Computed values

compound, case, theory, remark, Fermi-level density of states of cation layer 1 [per eV per cation], Fermi-level density of states of cation layer 2 [per eV per cation], Fermi-level density of states of cation layer 3 [per eV per cation], Fermi-level density of states of cation layer 4 [per eV per cation], Fermi-level density of states of cation layer 5 [per eV per cation], Fermi-level density of states of cation layer 6 [per eV per cation]
Pt(111)/Pca2_1-Hf0.5Zr0.5O2(111)/Pt(111) junction in short circuit, "6 cation planes thick, ordered alloy, fcc Pt strained to fit the film, abrupt single-domain model, polarization counted from cubic fluorite, polarized from bottom to top, with one O vacancy just above cation plane 5 from the bottom (by its place in the cubic fluorite), on a site that is fourfold in the bulk, one per 45 Å², neutral cell, planes counted from the interface that the polarization points away from", r2SCAN+rVV10, not checked against measurements; an electrode reconstructed, 0.033, 0.0021, 0.00014, 0.00039, 0.0052, 0.065